First-principles data

Crystal & Case & Method & Remark & Binding energy of the occupied level numbered 20 from the HOMO, degenerate sets counted once [eV] \\
\hline
gaseous SnCl2(NMe2)2 & name: dichlorobis(dimethylamido)tin & G0W0@ωB97X-D3(BJ)//ωB97X-D3(BJ) & not checked against measurements & 27.8 \\